DFT results

formula  space group  method  remark  ΔE_mix vs. P4/mmm Ti₂CoPd and P4/mmm Ti₂NiPd [meV atom⁻¹]
Ti₆CoNi₂Pd₃  Cmmm  WC  doubtful: it includes the strain energy of another functional's geometry  2.031